{"compound": "SnRhLa", "space_group": "P-62m, no. 189", "method": "r²SCAN, from the Fermi surface", "directionally averaged Drude plasma energy [eV]": 2.71}
{"compound": "GaAu3Ag2", "space_group": "C2/c, no. 15", "method": "DFT (r2SCAN)", "shear elastic modulus [GPa]": 21, "Young's modulus [GPa]": 61}
{"compound": "RhLaS3", "space_group": "Pnma, no. 62", "method": "r²SCAN+rVV10", "mass density [g/cm3]": 5.80, "ΔE vs. competing phases [meV atom⁻¹]": 2, "crystal binding energy relative to isolated atoms [eV/atom]": 5.45}
{"compound": "BeB2CN4", "space_group": "I-42m, no. 121", "system": "temperature: 300, grain: 20", "method": "hybrid DFT (HSE06)", "lattice thermal cond. κ_latt ∥ c (T = 300 K, HSE06, Boltzmann eq.) [W m⁻¹ K⁻¹]": 625.14}